DFT results

Within HSE06 on r²SCAN geometries, an O atom (bonded to 4 In; 2.22 Å from the defect) at interstitial H (charge -1; as a hydroxyl; nearest metals In at 2.5 Å, In at 2.5 Å, In at 2.6 Å, In at 2.8 Å and In at 2.8 Å) in In2O3 in the amorphous state (remark: such values missed their lab check; a learned potential made the glass; it may ionize in a larger cell; metals trap two of the electrons, and in HSE06 such forms are almost never as stable as charge +1; includes a lasting rearrangement of the glass; the sign means little, as η is near 1) is found to have a ¹⁷O NMR quadrupolar coupling parameter C_Q of 1.17 MHz. Within LAK on r²SCAN geometries, an O atom (bonded to 1 In and 2 Ga at 1.85 to 2.24 Å) in low-density a-InGaZnO4 model with ρ = 5.24 g·cm⁻³ (sample 7, generated by quenching, no defect introduced) (remark: such values missed their lab check; a learned potential made the glass) is found to have a ¹⁷O NMR quadrupolar coupling parameter C_Q of 4.81 MHz. An O atom (bonded to 4 Zn; 3.37 Å from the defect) at interstitial H (charge +1; as a hydroxyl; nearest metals Zn at 2.5 Å, Zn at 2.5 Å, Zn at 2.6 Å, Zn at 2.6 Å and Zn at 2.6 Å) in amorphous In-Zn-O with In:Zn = 1:3 was studied in LAK on r²SCAN geometries (remark: such values missed their lab check; a learned potential made the glass; includes a lasting rearrangement of the glass), where its ¹⁷O NMR quadrupolar coupling parameter C_Q equals 4.07 MHz. Within DFT-r2SCAN, an O atom (bonded to 2 In and 2 Ga at 2.00 to 2.24 Å) in amorphous InGaZnO_x (In/Ga/Zn molar ratio 2/3/1) (sample 2, generated by quenching, no defect introduced) (remark: such values missed their lab check; a learned potential made the glass; the sign means little, as η is near 1) is found to have a ¹⁷O NMR quadrupolar coupling parameter C_Q of 2.04 MHz and an asymmetry parameter η of the electric field gradient tensor of 0.92.